α-cristobalite SiO2(101) with 4.9 single silanols per nm², band of the Mo-O stretch of O bonded to Mo and Si (mixed with the Si-O stretch of O bonded to Mo and Si; bend of OH bonded to Si; one mode per cell) at the reacting site after the step O-H* + MoCl5 → O-MoCl4* + HCl, 1.6 nm² cell / rev-vdW-DF2 (remark: the product may have lower forms) / average interatomic distance in the bonds that stretch 1.803 Å